NiCu$_4$, film with its surfaces parallel to the (001) planes, roughly 11 Å in thickness, a {311} face of the cubic parent, outermost copper substituted with iron by BLYP → magnetization M 0.7 Bohr magnetons per atom
In$_2$AlP$_3$ (P3m1, trigonal), neutral Va$_{P}$ defect (next to 3 Al and 1 In), 24-atom host supercell, chemical potentials taken from the elemental phases by SevenNet-l3i5 (machine-learned potential) → formation energy 3.5 eV
Ti$_2$TaNbNi$_4$Al$_8$ (Fmm2, orthorhombic) by GGA-PBEsol → cell volume per atom 14 Å³/atom
MgGeCS (Pmm2) by r²SCAN → lattice parameter along the a axis 3.345 Å, cell length b 3.635 Å, lattice parameter c 5.495 Å, crystallographic density D$_x$ 3.505 g/cm³, average nearest-neighbor distance ⟨d$_{NN}$⟩ 2.103 Å, average distance between S and its 4 nearest neighbours 2.428 Å
A15 V$_3$Sn, Pb$_{Sn}$ defect, 25% Pb-doped by LDA (VWN) (remark: doubtful) → DOS near E$_F$ (about ±0.4 eV) 1.219 states/eV per atom
CsRbTiF$_6$ (P3m1, trigonal), (11$\bar{2}$0)-oriented surface, 9.1 Å thick film by GGA-PBEsol → ionization potential (IP) 7.9 eV
MgZn2Te3 (Imm2), (100) surface, 6.5 Å film by r²SCAN → calculated minimum direct band gap 2.493 eV
Ta2WMo (C2/m) by GGA-PBEsol → DOS near E$_F$ (about ±0.4 eV) 0.697 states/eV per atom
rutile WO2 (P42/mnm), (100) surface, 5.0 Å film by GGA-PBE → vacuum work function 6.2 eV; vs experiment: WO2 (P21/c): work function = 4.95 eV
LaY3N4 (Cmmm), neutral Y interstitial, 32-atom cell by LDA → calculated HOMO-LUMO gap 0.000 eV
NbW$_2$MoSe$_8$ (Pmm2, orthorhombic), neutral O$_{i}$ defect, 24 atoms per supercell by PBE+D3(BJ) → largest atomic shift in the host crystal 0.500 Å
YAl$_2$N$_3$ (Cmc2$_1$, orthorhombic), (1 1 0)-oriented surface, 5.0 Å thick film by GGA-PBEsol → surface energy per unit area 1.7 J/m2
In$_2$AlSbAs$_2$ (P3m1, trigonal), (11$\bar{2}$0)-oriented surface, 6.6 Å thick film by GGA-PBE → E$_{vac}$ − E$_{CBM}$ 4.5 eV
Pb3CdS4 (R-3m) by GGA-PBE (remark: without LO-TO splitting) → ω$_{max}$(Γ) 234 cm⁻¹
TiIrSi2 (P21/m) by GGA-PBEsol → DOS near E$_F$ (about ±0.2 eV) 0.535 states/eV per atom
SrMg$_2$N$_2$ (P$\bar{3}$m1, trigonal), (11$\bar{2}$0)-oriented surface, 3.6 Å thick film by GGA-PBE → average nearest-neighbor distance ⟨d$_{NN}$⟩ 2.111 Å, slab thickness between the outermost nuclei 1.716 Å, minimum interatomic distance 2.012 Å